First-principles data

Formula; Method; Result
P-4m2 InGaP2(112) [zincblende (110)] on R32 Ga7Te10(01-12); r2SCAN+rVV10; "work of separation 0.68 J/m²; shortest distance across 2.30 Å; interface dipole -0.03 eV"
calcium(001) on a Ti-terminated Ti₂AlN(0001) substrate; r2SCAN+rVV10; "work of separation 2.06 J/m²; work of adhesion (at most twice the metal's surface energy) 1.10 J/m²; contact angle 0 degrees; spacing 2.81 Å"